DFT results

When YScZrO5 (space group #14) is calculated with r2SCAN meta-GGA, the theoretical smallest direct gap is 4.40 eV.
We ran r2SCAN+rVV10 on Ir2SiO7 (space group #17) (remark: the magnetic order is undecided) and found that its maximum atomic magnetic moment μ_max is 0.16 μB, its magnetic polarization J is 0.02 T, its modulus of the electron spin polarization P(EF) is 18 % and its energy change from FM to the most stable non-FM ordering is 0.0 meV per magnetic atom.
When SrTiTeO5 (space group #11) is calculated with r2SCAN meta-GGA, the formation enthalpy is -2.51 eV per atom.
When Li2Pd(OH)6 (space group P-3) is calculated with r2SCAN+rVV10, the density is 3.43 g/cm3, the E_hull (compound itself excluded from the hull) is -1 meV/atom and the cohesive energy Ec is 3.82 eV per atom.